Computed values

Calculations on a tin-for-antimony substitution in AlAs2In2Sb (space group P3m1) (-1.6% biaxial strain in the (0001) plane (indexed on the ordered cell), 1 in 4) with HSE (remark: doubtful) yield a net μ_spin per cell of 0.022 μ_B and a maximum site-projected spin moment of 0.005 μ_B. With PBE+D3(BJ), we obtain for an aluminum-for-silicon substitution in ordered Ge1.5Si1.5N4 (space group P31c) (substituted fraction x = 1/6) (remark: doubtful) a net μ_spin per cell of 0.500 μ_B and a maximum site-projected spin moment of 0.130 μ_B. Calculations on a zinc-for-gallium substitution in AlGaO3 (space group R-3) (substituted fraction x = 1/8) with GGA-PBEsol yield a net μ_spin per cell of 0.999 μ_B and a maximum site-projected spin moment of 0.105 μ_B. With GGA-PBEsol, we obtain for a neutral Al-on-P antisite in zinc-blende AlP (space group F-43m) (32-atom cell) (remark: doubtful) a net μ_spin per cell of 2 μ_B. With HSE, we obtain for a neutral aluminum-on-tellurium antisite in Al2CTe (space group R3m) (64-atom simulation cell) (remark: doubtful) a net μ_spin per cell of 1 μ_B. Calculations on a neutral fluorine vacancy defect in K2GeF6 (potassium hexafluorogermanate) (space group P-3) (27-atom simulation cell) with GGA-PBEsol yield a net μ_spin per cell of 1 μ_B and a maximum site-projected spin moment of 0.227 μ_B. Calculations on a neutral F vacancy (6-fold site) in Li6MgF8 (space group Fm-3m) (30-atom cell) with revPBE yield a net μ_spin per cell of 1 μ_B and a maximum site-projected spin moment of 0.126 μ_B. Calculations on a hafnium-for-niobium substitution in Ba4Nb2O9 (space group P63/m) (substituted fraction x = 1/4) with GGA-PBEsol yield a net μ_spin per cell of 1 μ_B and a maximum site-projected spin moment of 0.120 μ_B. With PBE+D3(BJ), we obtain for a neutral indium vacancy defect (site 1 of 2) in InS (indium monosulfide) (space group P-6m2) (biaxial ε∥ = +3% on (0001), 32 atoms/cell) (remark: doubtful: the moment doesn't fit the electron count, so bands are partly filled on this k-mesh) a net μ_spin per cell of 0.765 μ_B and a maximum site-projected spin moment of 0.059 μ_B. Calculations on a neutral manganese vacancy defect in MnRu3 (space group P63/mmc) (24-atom simulation cell) with GGA-PBEsol (remark: doubtful) yield a net μ_spin per cell of 1.348 μ_B and a maximum site-projected spin moment of 0.671 μ_B. Calculations on a bismuth-for-vanadium substitution in Cr2O6V (space group P42/mnm) (substituted fraction x = 1/4) with LDA+U yield a net μ_spin per cell of 20 μ_B and a maximum site-projected spin moment of 2.613 μ_B. With LDA+U, we obtain for an aluminum-for-zinc substitution (4-fold site) in tetragonal zinc orthotitanate (substituted fraction x = 1/8) (remark: doubtful) a net μ_spin per cell of 1 μ_B and a maximum site-projected spin moment of 0.441 μ_B.